DFT results

Formula; Case; Theory; Remark; Energy barrier for migration along [1̄01] of the pair formed by Ti on an Ir site and an Ir vacancy [eV]; Energy barrier for migration along [12̄1] of the pair formed by Ti on an Ir site and an Ir vacancy [eV]
Ti diffusion along the coincidence interface of Ir(111) with Ti-terminated TiN(111); surface cell ratio 16:13, misorientation 13.9°, ε1 = 0.8% and ε2 = 0.8% in TiN; PBEsol; "the same calculation in r2SCAN missed its lab check; an idealized interface; metastable, as the host can rebuild around the defect"; 2.67; 2.67